Simulation summary

MACE-MPA-0 (machine-learned potential) gives a neutral silicon-on-carbon antisite (site 6 of 6) in PbSiC2 (P3m1) (pure-element reservoirs, 36-atom supercell) a defect formation enthalpy ΔH_f of -0.37 eV.
HSE06 gives the (100) facet of Mg2SnO4 (magnesium orthostannate) (Pbam) (5.2 Å thick film) a conduction band minimum below the vacuum level of 4.24 eV.
MACE-MPA-0 (machine-learned potential) predicts that FeNiB2 (Pmn21) (remark: doubtful: it relaxed to a cell whose proportions differ from the given one's by over 8%) has a formation energy from the elements of -0.29 eV/atom.
PBEsol predicts that the AgCu (001) surface (C2/m) (17.2 Å thick film) has a calculated band gap of 0.00 eV.
PBE predicts that Ta7W (Im-3m) has a lattice parameter along the a axis of 6.599 Å.
SevenNet-l3i5 (machine-learned potential) gives HfTiSi2O8 (I-4m2) a volume per atom of 10.5 Å³ per atom.
LDA gives Ni4CuAuIn6 (Immm) a maximum phonon frequency at Γ (simulation cell) of 246.3 1/cm and a formation energy referenced to the Cmmm phases of Ni2AuIn3 and Ni2CuIn3 of 7.944 meV atom⁻¹.
PBEsol predicts that the Al3P2As (11-20) surface (P3m1) (9.8 Å thick film) has an ionization potential of 5.57 eV.